Calculated properties

At the r2SCAN level, heavily gallium-doped 3C-SiC (F-43m, doping concentration 1.8×10²¹ cm⁻³, 3.7% C-site substitution) (periodic charge-neutral doping, pristine r2SCAN lattice constants, SOC not included) (remark: not checked against measurements; the valence band edge is ill-defined) shows a theoretical mean energy of the second-lowest majority-spin impurity band in the gap (above the valence band edge) of 1.07 eV, a theoretical bottom of the second-lowest majority-spin impurity band in the gap (above the valence band edge) of 0.70 eV, a theoretical top of the second-lowest majority-spin impurity band in the gap (above the valence band edge) of 1.44 eV, a filling of the second-lowest majority-spin impurity band in the gap of 95 %, a share on Ga of the second-lowest majority-spin impurity band in the gap of 30 % and a share on Ga's neighbors of the second-lowest majority-spin impurity band in the gap of 24 %.
According to r2SCAN, heavily gallium-doped 3C-SiC (F-43m, doping concentration 1.5×10²¹ cm⁻³, 3.12% C-site substitution) (periodic charge-neutral doping, pristine r2SCAN lattice constants, SOC not included) (remark: not checked against measurements; the valence band edge is ill-defined) has a theoretical mean energy of the second-lowest majority-spin impurity band in the gap (above the valence band edge) of 0.85 eV, a theoretical bottom of the second-lowest majority-spin impurity band in the gap (above the valence band edge) of 0.72 eV, a theoretical top of the second-lowest majority-spin impurity band in the gap (above the valence band edge) of 1.04 eV, a filling of the second-lowest majority-spin impurity band in the gap of 100 %, a share on Ga of the second-lowest majority-spin impurity band in the gap of 29 % and a share on Ga's neighbors of the second-lowest majority-spin impurity band in the gap of 23 %.
At the TASK on r2SCAN geometries level, Al-doped 4H-SiC (P6₃mc, 1.3×10²¹ cm⁻³, 2.78% of C sites substituted) (neutral dopant in a periodic supercell, quasi-cubic site with 4 Si neighbors, undoped r2SCAN lattice parameters, 3m site symmetry, without SOC) (remark: not checked against measurements; another form is close in energy, and other methods may prefer it) shows a theoretical mean energy of the second-lowest majority-spin impurity band in the gap (above the valence band edge) of 1.31 eV, a theoretical bottom of the second-lowest majority-spin impurity band in the gap (above the valence band edge) of 1.02 eV, a theoretical top of the second-lowest majority-spin impurity band in the gap (above the valence band edge) of 1.63 eV, a filling of the second-lowest majority-spin impurity band in the gap of 100 %, a share on Al of the second-lowest majority-spin impurity band in the gap of 20 % and a share on Al's neighbors of the second-lowest majority-spin impurity band in the gap of 29 %.
According to r2SCAN, heavily germanium-doped GaN (P63mc, 6.25% of the nitrogen replaced, 2.7×10²¹ dopant atoms/cm³) (periodic charge-neutral doping, pristine r2SCAN lattice constants, SOC not included) (remark: not checked against measurements; the valence band edge is ill-defined) has a theoretical mean energy of the second-lowest majority-spin impurity band in the gap (above the valence band edge) of 0.88 eV, a theoretical bottom of the second-lowest majority-spin impurity band in the gap (above the valence band edge) of 0.58 eV, a theoretical top of the second-lowest majority-spin impurity band in the gap (above the valence band edge) of 1.92 eV, a filling of the second-lowest majority-spin impurity band in the gap of 97 %, a share on Ge of the second-lowest majority-spin impurity band in the gap of 31 % and a share on Ge's neighbors of the second-lowest majority-spin impurity band in the gap of 26 %.
At the TASK on r2SCAN geometries level, heavily silicon-doped GaN (P63mc, 6.25% of the nitrogen replaced, 2.7×10²¹ dopant atoms/cm³) (periodic charge-neutral doping, pristine r2SCAN lattice constants, SOC not included) (remark: not checked against measurements; the valence band edge is ill-defined) shows a theoretical mean energy of the second-lowest majority-spin impurity band in the gap (above the valence band edge) of 0.82 eV, a theoretical bottom of the second-lowest majority-spin impurity band in the gap (above the valence band edge) of 0.49 eV, a theoretical top of the second-lowest majority-spin impurity band in the gap (above the valence band edge) of 1.84 eV, a filling of the second-lowest majority-spin impurity band in the gap of 97 %, a share on Si of the second-lowest majority-spin impurity band in the gap of 23 % and a share on Si's neighbors of the second-lowest majority-spin impurity band in the gap of 28 %.
According to HSE06 on r2SCAN geometries, In-doped 4H-SiC (P6₃mc, 1.3×10²¹ cm⁻³, 2.78% of C sites substituted) (periodically repeated neutral dopants, h site coordinated by 4 Si, r2SCAN lattice constants of the pristine host, site symmetry 3m, no SOC) (remark: not checked against measurements; another form is close in energy, and other methods may prefer it) has a theoretical mean energy of the second-lowest majority-spin impurity band in the gap (above the valence band edge) of 1.48 eV, a theoretical bottom of the second-lowest majority-spin impurity band in the gap (above the valence band edge) of 1.28 eV, a theoretical top of the second-lowest majority-spin impurity band in the gap (above the valence band edge) of 2.09 eV, a filling of the second-lowest majority-spin impurity band in the gap of 100 %, a share on In of the second-lowest majority-spin impurity band in the gap of 30 % and a share on In's neighbors of the second-lowest majority-spin impurity band in the gap of 26 %.
According to LAK on r2SCAN geometries, β-Ga2O3 (C2/m) with Mo on 4.17% of the Ga sites (1.6×10²¹ cm⁻³) (periodic array of neutral dopants, site beside 6 O, at the undoped r2SCAN lattice, no spin-orbit coupling) (remark: not checked against measurements) has a theoretical mean energy of the second-lowest majority-spin impurity band in the gap (above the valence band edge) of 2.62 eV, a theoretical bottom of the second-lowest majority-spin impurity band in the gap (above the valence band edge) of 2.54 eV, a theoretical top of the second-lowest majority-spin impurity band in the gap (above the valence band edge) of 2.67 eV, a filling of the second-lowest majority-spin impurity band in the gap of 100 %, a share on Mo of the second-lowest majority-spin impurity band in the gap of 79 % and a share on Mo's neighbors of the second-lowest majority-spin impurity band in the gap of 15 %.
According to HSE06 on r2SCAN geometries, Ga-doped 4H-SiC (P6₃mc, 1.3×10²¹ cm⁻³, 2.78% of C sites substituted) (periodically repeated neutral dopants, h site coordinated by 4 Si, r2SCAN lattice constants of the pristine host, site symmetry 3m, no SOC) (remark: not checked against measurements; another form is close in energy, and other methods may prefer it; the valence band edge is ill-defined) has a theoretical mean energy of the second-lowest majority-spin impurity band in the gap (above the valence band edge) of 0.80 eV, a theoretical bottom of the second-lowest majority-spin impurity band in the gap (above the valence band edge) of 0.64 eV, a theoretical top of the second-lowest majority-spin impurity band in the gap (above the valence band edge) of 1.29 eV, a filling of the second-lowest majority-spin impurity band in the gap of 100 %, a share on Ga of the second-lowest majority-spin impurity band in the gap of 30 % and a share on Ga's neighbors of the second-lowest majority-spin impurity band in the gap of 24 %.
At the HSE06 on r2SCAN geometries level, β-Ga2O3:Mo (C2/m) with [Mo] = 3.2×10²¹ cm⁻³ (8.33% of the Ga sites) (dopants: neutral and periodic, site neighbors: 6 O, lattice: undoped r2SCAN, SOC: off) (remark: not checked against measurements) shows a theoretical mean energy of the second-lowest majority-spin impurity band in the gap (above the valence band edge) of 2.74 eV, a theoretical bottom of the second-lowest majority-spin impurity band in the gap (above the valence band edge) of 2.63 eV, a theoretical top of the second-lowest majority-spin impurity band in the gap (above the valence band edge) of 2.83 eV, a filling of the second-lowest majority-spin impurity band in the gap of 100 %, a share on Mo of the second-lowest majority-spin impurity band in the gap of 78 % and a share on Mo's neighbors of the second-lowest majority-spin impurity band in the gap of 15 %.
According to r2SCAN, Mo-doped β-Ga2O3 (C2/m, 2.5% of Ga sites substituted, 9.5×10²⁰ cm⁻³) (dopants: neutral and periodic, site neighbors: 6 O, lattice: undoped r2SCAN, SOC: off) (remark: not checked against measurements) has a theoretical mean energy of the second-lowest majority-spin impurity band in the gap (above the valence band edge) of 2.66 eV, a theoretical bottom of the second-lowest majority-spin impurity band in the gap (above the valence band edge) of 2.62 eV, a theoretical top of the second-lowest majority-spin impurity band in the gap (above the valence band edge) of 2.70 eV, a filling of the second-lowest majority-spin impurity band in the gap of 100 %, a share on Mo of the second-lowest majority-spin impurity band in the gap of 79 % and a share on Mo's neighbors of the second-lowest majority-spin impurity band in the gap of 14 %.
At the r2SCAN level, heavily aluminum-doped 3C-SiC (F-43m, doping concentration 1.8×10²¹ cm⁻³, 3.7% C-site substitution) (periodic charge-neutral doping, pristine r2SCAN lattice constants, SOC not included) (remark: not checked against measurements; the valence band edge is ill-defined) shows a theoretical mean energy of the second-lowest majority-spin impurity band in the gap (above the valence band edge) of 1.23 eV, a theoretical bottom of the second-lowest majority-spin impurity band in the gap (above the valence band edge) of 0.92 eV, a theoretical top of the second-lowest majority-spin impurity band in the gap (above the valence band edge) of 1.54 eV, a filling of the second-lowest majority-spin impurity band in the gap of 99 %, a share on Al of the second-lowest majority-spin impurity band in the gap of 20 % and a share on Al's neighbors of the second-lowest majority-spin impurity band in the gap of 30 %.
At the LAK on r2SCAN geometries level, Mo-doped SnO2 (P42/mnm, 2.08% of Sn sites substituted, 5.7×10²⁰ cm⁻³) (periodic charge-neutral doping, pristine r2SCAN lattice constants, SOC not included) (remark: not checked against measurements) shows a theoretical mean energy of the second-lowest majority-spin impurity band in the gap (above the valence band edge) of 2.14 eV, a theoretical bottom of the second-lowest majority-spin impurity band in the gap (above the valence band edge) of 2.14 eV, a theoretical top of the second-lowest majority-spin impurity band in the gap (above the valence band edge) of 2.14 eV, a filling of the second-lowest majority-spin impurity band in the gap of 97 %, a share on Mo of the second-lowest majority-spin impurity band in the gap of 71 % and a share on Mo's neighbors of the second-lowest majority-spin impurity band in the gap of 19 %.